Simulation summary

Q: What does DFT (r2SCAN) give for CaLaTiMoO6 (space group No. 7)?
A: The maximum local magnetic moment is 1.43 Bohr magnetons, the magnetisation μ0M is 0.00 T and the energy gain of the FM state over the most stable alternative spin configuration is -68 meV per magnetic atom.

Task: estimate the DFT (r2SCAN) result for NaGdTi2O6 (space group Pmn21) (remark: the magnetic order is undecided).
Answer: maximum local magnetic moment 6.87 Bohr magnetons, magnetisation μ0M 0.73 T and energy gain of the FM state over the most stable alternative spin configuration 0.0 meV per magnetic atom

Task: estimate the r²SCAN+rVV10 result for Ag3CuF6 (space group No. 163) (remark: the magnetic order is undecided).
Answer: maximum local magnetic moment 1.10 Bohr magnetons, magnetisation μ0M 0.17 T and energy gain of the FM state over the most stable alternative spin configuration 0.0 meV per magnetic atom

Task: estimate the DFT (r2SCAN) result for Ca2TiReO6 (space group No. 11).
Answer: maximum local magnetic moment 1.16 Bohr magnetons, magnetisation μ0M 0.00 T and energy gain of the FM state over the most stable alternative spin configuration -253 meV per magnetic atom

Task: estimate the DFT (r2SCAN) result for Na2CuCdF7 (space group No. 74).
Answer: maximum local magnetic moment 1.16 Bohr magnetons, magnetisation μ0M 0.00 T and energy gain of the FM state over the most stable alternative spin configuration -182 meV per magnetic atom

Task: estimate the DFT (r2SCAN) result for NaBa2RhO6 (space group No. 44).
Answer: maximum local magnetic moment 1.17 Bohr magnetons, magnetisation μ0M 0.00 T and energy gain of the FM state over the most stable alternative spin configuration -20 meV per magnetic atom

Q: What does hybrid DFT (HSE06) give for LiCuMnSe2 (space group No. 82)?
A: The maximum local magnetic moment is 4.36 Bohr magnetons, the magnetisation μ0M is 0.00 T and the energy gain of the FM state over the most stable alternative spin configuration is -56 meV per magnetic atom.

Q: What does DFT (r2SCAN) give for EuTaO4 (space group I41/a) (remark: the magnetic order is undecided)?
A: The maximum local magnetic moment is 5.96 Bohr magnetons, the magnetisation μ0M is 0.00 T and the energy gain of the FM state over the most stable alternative spin configuration is -0.3 meV per magnetic atom.

Task: estimate the DFT (r2SCAN) result for Cr3Ni3SiP2 (space group No. 189).
Answer: maximum local magnetic moment 2.91 Bohr magnetons, magnetisation μ0M 1.02 T, magnitude of the spin polarization at the Fermi level 29 % and energy gain of the FM state over the most stable alternative spin configuration 24.7 meV per magnetic atom

Q: What does DFT (r2SCAN) give for Mn3In2TeO12 (space group No. 5)?
A: The maximum local magnetic moment is 2.45 Bohr magnetons, the magnetisation μ0M is 0.18 T and the energy gain of the FM state over the most stable alternative spin configuration is -4 meV per magnetic atom.

Q: What does DFT (r2SCAN) give for CsAgPd2F6 (space group No. 31)?
A: The maximum local magnetic moment is 1.26 Bohr magnetons, the magnetisation μ0M is 0.00 T and the energy gain of the FM state over the most stable alternative spin configuration is -235 meV per magnetic atom.

Q: What does DFT (r2SCAN) give for LiMn2Al (space group Fm-3m)?
A: The maximum local magnetic moment is 3.92 Bohr magnetons, the magnetisation μ0M is 0.00 T, the magnitude of the spin polarization at the Fermi level is 0.0 % and the energy gain of the FM state over the most stable alternative spin configuration is -121.7 meV per magnetic atom.

Task: estimate the DFT (r2SCAN) result for La2YMn3P3O3 (space group No. 67).
Answer: maximum local magnetic moment 3.69 Bohr magnetons, magnetisation μ0M 0.00 T and energy gain of the FM state over the most stable alternative spin configuration -522 meV per magnetic atom

Task: estimate the r²SCAN+U result for K2LiNi3O8 (space group No. 6) (remark: the magnetic order is undecided).
Answer: maximum local magnetic moment 0.41 Bohr magnetons, magnetisation μ0M 0.07 T and energy gain of the FM state over the most stable alternative spin configuration 0.0 meV per magnetic atom

Q: What does r²SCAN+U give for KYCo2O5 (space group No. 13)?
A: The maximum local magnetic moment is 2.75 Bohr magnetons, the magnetisation μ0M is 0.00 T and the energy gain of the FM state over the most stable alternative spin configuration is -152 meV per magnetic atom.

Task: estimate the DFT (r2SCAN) result for VCoBe2 (space group No. 139).
Answer: maximum local magnetic moment 1.07 Bohr magnetons, magnetisation μ0M 0.00 T, magnitude of the spin polarization at the Fermi level 0.0 % and energy gain of the FM state over the most stable alternative spin configuration -34 meV per magnetic atom

Task: estimate the r²SCAN+U result for FeCrF6 (space group No. 14).
Answer: maximum local magnetic moment 4.08 Bohr magnetons, magnetisation μ0M 0.00 T and energy gain of the FM state over the most stable alternative spin configuration -59 meV per magnetic atom

Task: estimate the r²SCAN+rVV10 result for CoPdS2Br2 (space group No. 164) (remark: the magnetic order is undecided).
Answer: maximum local magnetic moment 2.55 Bohr magnetons, magnetisation μ0M 0.27 T and energy gain of the FM state over the most stable alternative spin configuration 0.0 meV per magnetic atom

Q: What does DFT (PBE) give for GaTa4Te4Se4 (space group No. 216)?
A: The maximum local magnetic moment is 0.06 Bohr magnetons, the magnetisation μ0M is 0.02 T, the magnitude of the spin polarization at the Fermi level is 26 % and the energy gain of the FM state over the most stable alternative spin configuration is 0.0 meV per magnetic atom.

Task: estimate the DFT (r2SCAN) result for full-Heusler Ni2MnAl.
Answer: maximum local magnetic moment 3.63 Bohr magnetons, magnetisation μ0M 1.16 T, magnitude of the spin polarization at the Fermi level 56 % and energy gain of the FM state over the most stable alternative spin configuration 48 meV per magnetic atom

Q: What does r²SCAN+U give for Sr4MnSnO8 (space group No. 123)?
A: The maximum local magnetic moment is 2.61 Bohr magnetons, the magnetisation μ0M is 0.00 T and the energy gain of the FM state over the most stable alternative spin configuration is -23 meV per magnetic atom.

Task: estimate the r²SCAN+U result for LiTi2O4 (space group No. 166) (remark: the magnetic order is undecided).
Answer: maximum local magnetic moment 0.40 Bohr magnetons and magnitude of the spin polarization at the Fermi level 93 %

Q: What does DFT (r2SCAN) give for NbCo2Pt (space group No. 119)?
A: The maximum local magnetic moment is 1.66 Bohr magnetons, the magnetisation μ0M is 0.49 T, the magnitude of the spin polarization at the Fermi level is 29 % and the energy gain of the FM state over the most stable alternative spin configuration is 30 meV per magnetic atom.

Q: What does r²SCAN+rVV10 give for MgCd2MnTe4 (space group No. 62)?
A: The maximum local magnetic moment is 4.38 Bohr magnetons, the magnetisation μ0M is 0.00 T and the energy gain of the FM state over the most stable alternative spin configuration is -4 meV per magnetic atom.